Calculated properties

Calculations on P on Si's site with added H near the SiO2/Si(001) interface, model 3 (Si side of interface 1, d = 3.4 Å) with hybrid DFT (HSE06) (remark: one site in one model; not checked against measurements) yield a binding energy (positive if bound) relative to interstitial H 8.3 Å into the Si (Fermi level at the VBM of Si) of 0.26 eV, a binding energy (positive if bound) relative to interstitial H 8.3 Å into the Si (Fermi level at mid-gap of Si) of 0.86 eV and a binding energy (positive if bound) relative to interstitial H 8.3 Å into the Si (Fermi level at the CBM of Si) of 1.20 eV.